DFT results

r2SCAN+U+rVV10 predicts that ClHMnO (Pnma, No. 62) has a H a-axis RMS displacement at 298 K of 0.220 angstrom, a u_rms(H) along b at 298 K of 0.228 angstrom, an rms displacement of H along c at 298 K of 0.138 angstrom, a Cl a-axis RMS displacement at 298 K of 0.121 angstrom, a u_rms(Cl) along b at 298 K of 0.121 angstrom and an rms displacement of Cl along c at 298 K of 0.125 angstrom.